Simulation summary

At the RPBE//r2SCAN+rVV10 level, the reaction O-SiH(NMe2)2* + OH → O-SiH(NMe2)(OH)* + NMe2 (ligand's substitution by a radical; following O-H* + SiH(NMe2)3 → O-SiH(NMe2)2* + HNMe2; the grafted Si is bonded to one O of the surface) on α-cristobalite SiO2(101) surface with 4.9 single silanol groups/nm² (1.63 nm² cell) (remark: not checked against measurements; an electron probably moves, or a bond changes, on adsorption; the surface has already gained unpaired spins) shows an adsorption energy E_ads of the reactant (negative = exothermic) of -1.51 eV.